Calculated properties

- third intermediate in the aqueous cleavage of the Hf-N bond of Hf(NH2)3-NHHf(NH2)3 (a cluster model of a nitrogen-rich nitride of Hf) by H3PO4, 3 further explicit waters, etchant at 1 mol/L, a path on which the metal first binds the new group; at this point: with the bond whole and a new group other than water on the metal: ωB97M-V/SMD//B3LYP-D4 Wiberg bond order (WBO) of the hafnium–nitrogen bond to the leaving group 0.46, IAO charge on the central Hf atom 1.63 e, IAO-derived partial atomic charge on the N being displaced -0.96 e
- acetylacetone (enol) adsorbed on bare β-Ga2O3(010), coverage 0.73 per nm², intact: r2SCAN+rVV10 (remark: the surface is metastable, as it has a lower form; at best metastable, as a reacted form is lower in r2SCAN+rVV10; a bond of the surface opens) closest bonding distance of adsorbate C to surface Ga 2.06 angstrom, closest bonding distance of adsorbate O to surface Ga 1.88 angstrom, closest bonding distance of adsorbate C to surface O 1.42 angstrom, r_min(H···O), hydrogen bond O–H···O with adsorbate as H donor 1.91 angstrom, largest-magnitude change in C-C bond length on adsorption (signed) 0.186 angstrom, maximum adsorption-induced C–O bond length change 0.082 angstrom
- reactant complex of the gas-phase insertion Si(CH3)3(N(CH3)2) + SiH2 → CH3N(CH3)Si(CH3)2SiH2CH3, S = 0: PW6B95-D3(BJ)//ωB97X-D3(BJ) (remark: not checked against measurements) enthalpy relative to the separated reactants at 298 K -136.3 kJ/mol
- Ge(111), with one H on each top Ge atom, etch step (*Ge)2GeF2 + HF(g) + NH3(g) → (*Ge)GeF3 + *GeH + NH3(g) (HF breaking the Ge-Ge back bond, with NH3 as the proton's relay; once the site has reacted with 1 HF), 1.25 nm² cell: transition-state theory on HSE06-D3(BJ)//r2SCAN+rVV10 (remark: r2SCAN+rVV10 missed its lab check on barriers) base-10 logarithm of the first-order rate constant in s⁻¹ for reaction of the adsorbed reactant at 25 °C -14.5, base-10 logarithm of the first-order rate constant in s⁻¹ for reaction of the adsorbed reactant at 250 °C -3.3, base-10 logarithm of the first-order rate constant in s⁻¹ for reaction of the adsorbed reactant at 600 °C 2.8
- neutral loss of CH3 on electron ionization of gaseous CH3CF2CH3 (products: CH3CF2⁺ + CH3 + 2 e⁻), parent molecule: 2,2-difluoropropane: PBE0-D3(BJ)//ωB97X-D3(BJ) thermochemical onset at 0 K 11.66 eV
- amorphous In-Ga-Zn oxide (In:Ga:Zn = 1:3:2), O atom (bonded to 2 In and 1 Ga at 1.87 to 2.22 Å), defect-free, quenched sample 4: HSE06 on r2SCAN geometries (remark: such values missed their lab check; a learned potential made the glass) oxygen-17 quadrupolar coupling C_Q 5.93 MHz
- a free-standing (100) film of 16 cation layers cut from tetragonal (P42/nmc) ZrO2, indexed on a 3.6 × 3.6 × 5.2 Å cell, bare: r2SCAN+rVV10 (remark: not checked against measurements) average surface M–O_3c bond length 2.16 angstrom, mean Bader charge of 3-coordinate oxygen at the surface -1.32 e
- W(CO)6 adsorbed on the Mo(110)(2×1)-O surface with O in threefold hollows at 1/2 ML, associative (non-dissociative) adsorption at 0.89 nm⁻²: r2SCAN+rVV10 (remark: at best metastable, as a reacted form is lower in r2SCAN+rVV10) q_ads (Bader, net) -1.07 e, adsorption-induced work function change 0.00 eV
- bare Cu(111), reaction RuO4 → RuO3* + O* at a full inhibitor layer of 1,2,4-triazole (bound by triazole → C2H2N3* + ½ H2; 5.4 per nm²), 1.48 nm² cell: rev-vdW-DF2//r2SCAN+rVV10 (remark: not checked against measurements; the inhibitors move aside, over an unknown barrier; the top may be a constrained point on the way into the layer) apparent activation energy relative to the separated reactants 0.03 eV, ΔETS, inhibited minus uninhibited surface, each at its best site 1.83 eV
- gas-phase dissociative ionization e⁻ + nPrNH2 → CH3CH2CH2NH + H⁺ + 2 e⁻, parent molecule: propylamine: r2SCAN-D4//ωB97X-D3(BJ) thermochemical onset at 0 K 17.57 eV
- reaction Al(CH3)2* + RuCl4* → Al(CH3)2Cl* + RuCl3* on the Al-terminated RuAl(100) surface: r2SCAN+rVV10//rev-vdW-DF2 (remark: the same calculation in rev-vdW-DF2 missed its lab check) activation energy relative to the separately adsorbed reactants 0.26 eV
- dissociation of adsorbed AlClF into adsorbed AlF and Cl on the Al/Ir-terminated IrAl(110) surface: rev-vdW-DF2 Al-Cl bond length in the transition state (breaking bond) 2.66 angstrom, absolute value of the transition-state imaginary frequency, frozen slab 102 1/cm, net Bader charge on the adsorbate in the activated complex 0.50 e, zero-point energy contribution to the forward activation barrier -0.02 eV
- amorphous Ga-Zn oxide (Ga:Zn = 2:1), O atom (neighbours Ga at 1.82 Å (which has 4 O), Zn at 1.93 Å (4 O), Zn at 1.94 Å (4 O)), defect-free, quenched sample 2: LAK ΔSCF on r2SCAN geometries (remark: not checked against measurements; a learned potential made the glass) O 1s binding energy relative to the average for oxygen in the defect-free film -0.26 eV
- interstitial Cl in amorphous In-Ga-Zn oxide (In:Ga:Zn = 3:2:1), at a site where it rests at charge -1 as a chloride ion, with Cl bonded to Ga at 2.41 Å, Zn at 2.63 Å, In at 2.68 Å, Fermi level at the conduction band minimum, against ½Cl2: HSE06 (remark: a learned potential made the glass; not checked against measurements; one site in one model) formation energy in charge state -1 -0.71 eV
- hexagonal La2O3, Sc atom occupying a La lattice site (ScLa), lowest formation energy configuration for each q: r2SCAN (remark: one charge would lose its carrier to a band; not checked against measurements) transition level ε(+1/0) measured from the VBM -0.04 eV, d(ET − EV)/dp, +1/0 level -11 meV/GPa, pressure coefficient of EC − ε(+1/0) 12 meV/GPa
- diamond cubic Si, Ga–Na defect pair (Ga_Si–Na_i), charge 0, atom: Si with 3 Si at 2.34 to 2.42 Å, 1 Ga at 2.47 Å and 1 Na at 2.76 Å, 2.5 Å from the defect: PBEsol ΔSCF on r2SCAN geometries (remark: such values missed their lab check; one k-point can split like atoms by about 0.3 eV; the frozen core may make Si's shifts 10 to 20% too large) Si 2p binding energy shift with respect to the pristine bulk -0.28 eV